First-principles data

Ba6As2SeS (P21/c)
functional: r2SCAN+rVV10
nearest neighbours (Ba–S): 3.10 Å
nearest neighbours (Ba–Se): 3.19 Å
nearest neighbours (Ba–As): 3.33 Å

eta8-Cu5Sn4
functional: r²SCAN
states at the Fermi level: 0.32 per eV per atom

TiRh5Ga4 (P4/mmm)
functional: r²SCAN
nearest neighbours (Rh–Ga): 2.58 Å
nearest neighbours (Ti–Rh): 2.71 Å

MgNbCo2 (Fm-3m)
functional: r²SCAN
electrons per atom (filled shells, Nb 4d): 4.7
band centre from the Fermi level (filled shells, Nb 4d): -2.73 eV
electrons per atom (filled shells, Co 3d): 7.8
band centre from the Fermi level (filled shells, Co 3d): -2.43 eV

Ni3PdPt (C2/m)
functional: r²SCAN
volume: 12.8 Å³/atom

Cs2PdCl2F2 (Cmmm)
functional: r2SCAN+rVV10
hole mass (along c): 3.0 m_e
hole mass (along a): 5.0 m_e
hole mass (along b): 44 m_e

Y12Fe6Ge (Im-3)
functional: r²SCAN
shear modulus: 24.0 GPa
Young's modulus: 62.9 GPa
Poisson ratio: 0.31
density: 5.25 g/cm³
hydrostatic bulk modulus: 54.9 GPa
universal anisotropy index: 0.21

ordered Zr0.5Ti0.5As (P-6m2)
functional: r²SCAN
states at the Fermi level: 0.41 per eV per atom